bilayer of H-MoSeTe (Se-Mo-Te from the bottom) on H-MoSeTe (Te-Mo-Se from the bottom) with its upper layer shifted 5/12 of the cell's long diagonal from AbA AcA stacking, sites lettered from the bottom, anions in capitals, AbA BaB is at 1/3 / r²SCAN+rVV10 (remark: not checked against measurements) / energy relative to AbA BaB stacking: 9.78 meV per unit cell / interlayer spacing between the facing atomic planes: 3.261 Å